DFT results

When B3 AlSb (carriers: electrons) is calculated with PBEsol, with HSE06's band energies, the valley factor for n-type carriers is 7.4.